| Compound | Space group | Functional | Remark | Hole effective mass mh* harmonically averaged over directions [mₑ] |
|---|---|---|---|---|
| rubidium lithium tungsten oxide RbLiWO₄ | I4̄ | LDA | doubtful | 4.286 |
| CuLuOTe | P4/nmm | PBEsol | doubtful | 0.409 |